Simulation summary

D019 Ir3Mo by DFT-PBEsol → near-Fermi-level density of states (DOS, window half-width ≈ 0.4 eV) 0.627 states/eV per atom
Ag2AsPSe2 (space group Pmn21), SL with (m, n) = (2, 2) by DFT-PBEsol (remark: doubtful: the average over energy may be far from the value at the Fermi level itself, and can even change the other way) → near-Fermi-level density of states (DOS, window half-width ≈ 0.4 eV) 0.158 states/eV per atom
SnCu2Sb (space group P-6m2) by vdW-DF-cx → near-Fermi-level density of states (DOS, window half-width ≈ 0.4 eV) 0.374 states/eV per atom
MgCdSc4O2 (space group R-3m), 2 + 2 superlattice by DFT-r2SCAN → near-Fermi-level density of states (DOS, window half-width ≈ 0.4 eV) 0.576 states/eV per atom
HfPdNiZn (space group F-43m) by WC → near-Fermi-level density of states (DOS, window half-width ≈ 0.4 eV) 0.625 states/eV per atom
rutile-type RuO2 by vdW-DF-cx → near-Fermi-level density of states (DOS, window half-width ≈ 0.4 eV) 0.703 states/eV per atom
V2Ta2GeSi (space group P4mm) by mBEEF → near-Fermi-level density of states (DOS, window half-width ≈ 0.4 eV) 0.528 states/eV per atom
TiTa (space group Pm-3m), SL with (m, n) = (1, 1) by DFT-PBEsol → near-Fermi-level density of states (DOS, window half-width ≈ 0.4 eV) 1.751 states/eV per atom
Co2Ti2SiGe (space group Pmc21), SL with (m, n) = (4, 4) by optPBE-vdW → near-Fermi-level density of states (DOS, window half-width ≈ 0.4 eV) 0.771 states/eV per atom
Ni3W (space group P4/mmm) by DFT-PBEsol → near-Fermi-level density of states (DOS, window half-width ≈ 0.4 eV) 1.471 states/eV per atom
YCo3Ni2 (space group P6/mmm) by DFT-PBEsol (remark: doubtful) → near-Fermi-level density of states (DOS, window half-width ≈ 0.4 eV) 1.287 states/eV per atom
TaSbRh6 (space group P4/mmm), SL with (m, n) = (1, 1) by optB88-vdW → near-Fermi-level density of states (DOS, window half-width ≈ 0.4 eV) 0.686 states/eV per atom
Mn2Co4SiGe (space group P4/nmm), 2 + 2 superlattice by DFT-r2SCAN → near-Fermi-level density of states (DOS, window half-width ≈ 0.4 eV) 0.331 states/eV per atom, spin polarization near the Fermi level 73.39 %, max. atomic spin moment ms 3.268 μ_B, mL (most magnetic element) 0.011 μ_B
AlMgB4 (space group P6/mmm), SL with (m, n) = (1, 1) by DFT-HSE06 → near-Fermi-level density of states (DOS, window half-width ≈ 0.4 eV) 0.083 states/eV per atom
Au2Cu4Pd (space group P-4m2) by rSCAN → near-Fermi-level density of states (DOS, window half-width ≈ 0.4 eV) 0.284 states/eV per atom
In4AuSb (space group R-3m) by DFT-HSE06 → near-Fermi-level density of states (DOS, window half-width ≈ 0.4 eV) 0.366 states/eV per atom
RhCoCr4 (space group F-43m), SL with (m, n) = (1, 1) by TM → near-Fermi-level density of states (DOS, window half-width ≈ 0.4 eV) 0.972 states/eV per atom
Zn3Ta (space group P-6m2) by mBEEF → near-Fermi-level density of states (DOS, window half-width ≈ 0.4 eV) 0.504 states/eV per atom
BiGaInAs (space group Pmm2), SL with (m, n) = (3, 3) by vdW-DF3-opt1 → near-Fermi-level density of states (DOS, window half-width ≈ 0.4 eV) 0.141 states/eV per atom
InPdAu3 (space group P3m1) by DFT-PBEsol → near-Fermi-level density of states (DOS, window half-width ≈ 0.4 eV) 0.350 states/eV per atom
ordered Mo0.5W0.5N (space group P-6m2), SL with (m, n) = (4, 4) by DFT-r2SCAN → near-Fermi-level density of states (DOS, window half-width ≈ 0.4 eV) 0.545 states/eV per atom
ZrTiCo4 (space group F-43m) by BLYP → near-Fermi-level density of states (DOS, window half-width ≈ 0.4 eV) 1.313 states/eV per atom
ordered Cr2Al0.5Ga0.5 (space group P4/nmm), SL with (m, n) = (2, 2) by DFT-PBEsol → near-Fermi-level density of states (DOS, window half-width ≈ 0.4 eV) 0.775 states/eV per atom, VRH shear modulus G 105.6 GPa, νH 0.281, longitudinal sound velocity vl (polycrystalline) 7.064 km/s, speed of sound (shear waves, polycrystal) 3.899 km/s, Debye temperature from elastic wave velocities 562.8 K
ZnSiP2 (space group R3m) by DFT-PBEsol → near-Fermi-level density of states (DOS, window half-width ≈ 0.4 eV) 0.162 states/eV per atom
SnAg2AsS4 (space group P1) by DFT-r2SCAN → near-Fermi-level density of states (DOS, window half-width ≈ 0.4 eV) 0.367 states/eV per atom
CuFeSr2O4 (space group Amm2), SL with (m, n) = (1, 1) by WC → near-Fermi-level density of states (DOS, window half-width ≈ 0.4 eV) 0.376 states/eV per atom, spin polarization near the Fermi level -41.14 %, max. atomic spin moment ms 3.063 μ_B
Lu2BaO2 (space group I4/mmm) by DFT-PBEsol → near-Fermi-level density of states (DOS, window half-width ≈ 0.4 eV) 0.570 states/eV per atom
InScTe2 (space group P-6m2), SL with (m, n) = (2, 2) by DFT-PBEsol → near-Fermi-level density of states (DOS, window half-width ≈ 0.4 eV) 0.386 states/eV per atom
InHf2C (space group R-3m) by r2SCAN+SOC → near-Fermi-level density of states (DOS, window half-width ≈ 0.4 eV) 0.248 states/eV per atom
Pt3Ni3Cu2Rh2Ta2 (space group R3m), SL with (m, n) = (1, 1) by WC → near-Fermi-level density of states (DOS, window half-width ≈ 0.4 eV) 1.016 states/eV per atom
ordered Hf0.5Ti0.5Cl3 (space group P-31m) by DFT (LDA) → near-Fermi-level density of states (DOS, window half-width ≈ 0.4 eV) 0.524 states/eV per atom
PbSnCo2Mn2Zr2 (space group Pmn21), SL with (m, n) = (2, 2) by DFT-PBEsol → near-Fermi-level density of states (DOS, window half-width ≈ 0.4 eV) 1.086 states/eV per atom, spin polarization near the Fermi level -17.46 %, max. atomic spin moment ms 2.543 μ_B